First-principles data

Formula & System & Method & Remark & Closest approach of the molecule's Si to any surface O atom [Å] & Closest approach of the molecule's Cl to any surface H atom [Å] & Maximum Si-Cl bond elongation upon adsorption [%] & Q$_{Bader}$(adsorbate) [e] \\
\hline
amorphous HfO2 with 6.7 OH per nm² & SiH3Cl adsorbed, 1.19 nm² cell & r2SCAN+rVV10 & one patch of a glass that a learned potential made & 1.83 & 1.96 & 15 & 0.03 \\